DFT results

At the RPBE//r2SCAN+rVV10 level, a reorganized amorphous Si₃N₄ surface with NH₂ and NH terminations after HF adsorption to a coverage of 1.7 nm⁻² (1.16 nm² cell) (remark: a rebuilt layer, which a real surface needn't reach; one patch of a glass that a learned potential made; the starting surface has a lower form) shows a surface-modification-induced change in vacuum level relative to the electrostatic potential at the slab center of -0.38 eV.
According to HSE06//r2SCAN+rVV10, OH-covered amorphous HfO₂ (6.7 nm⁻²) at a HF coverage of 0.8 nm⁻² (1.20 nm² cell) (remark: a rebuilt layer, which a real surface needn't reach; one patch of a glass that a learned potential made) has a surface-modification-induced change in vacuum level relative to the electrostatic potential at the slab center of 0.11 eV.
At the rev-vdW-DF2//r2SCAN+rVV10 level, initially adsorbate-free Si(111)-(2×2) with adatoms and rest atoms, bearing 7.8 adsorbed HBr per nm² (1.53 nm² cell) (remark: a rebuilt layer, which a real surface needn't reach; r2SCAN+rVV10 missed its lab check on level shifts) shows a surface-modification-induced change in vacuum level relative to the electrostatic potential at the slab center of 0.56 eV.
At the HSE06//r2SCAN+rVV10 level, La₂O₃(0001) (hexagonal), starting from the bare surface, with 0.8 O per square nanometre exchanged for 2 Br apiece (1.20 nm² cell) shows a surface-modification-induced change in vacuum level relative to the electrostatic potential at the slab center of 0.82 eV.